Task: estimate the HSE06+SOC result for Zn0.625Mg0.375S/ZnSe0.9375Te0.0625 on ZnSe0.9375Te0.0625(001).
Answer: conduction band offset ΔEc (positive if lower in Zn₀.₆₂₅Mg₀.₃₇₅S) -0.276 eV, valence band offset ΔEv (positive if lower in ZnSe₀.₉₃₇₅Te₀.₀₆₂₅) -0.962 eV, calculated bandgap of Zn₀.₆₂₅Mg₀.₃₇₅S 3.42 eV and calculated bandgap of ZnSe₀.₉₃₇₅Te₀.₀₆₂₅ 2.18 eV